Calculations on an O atom (bonded to 2 Ga and 1 Zn; 3.65 Å from the defect) at interstitial H (charge +1; as a hydroxyl; nearest metals Zn at 2.3 Å, Ga at 2.5 Å, Zn at 2.6 Å, Ga at 2.7 Å and Zn at 3.4 Å) in amorphous InGaZnO₄ (a-InGaZnO₄) with HSE06 on r²SCAN geometries (remark: such values missed their lab check; a learned potential made the glass) yield a NQCC C_Q for ¹⁷O of 5.05 MHz.